| formula | space group | case | method | Raman efficiency of the most intense line between 120 and 400 cm⁻¹ [10⁻⁹ per cm and steradian] | Raman efficiency summed over all non-longitudinal modes between 120 and 400 cm⁻¹ [10⁻⁹ per cm and steradian] | integrated intensity of the strongest Raman peak between 120 and 400 cm⁻¹ relative to the whole spectrum [%] |
|---|---|---|---|---|---|---|
| Br2O5Sb4 | P2_1/c | window: 120 400 | perturbation theory for the Raman spectrum (r²SCAN, on rev-vdW-DF2's modes) | 739.6 | 1735.5 | 19 |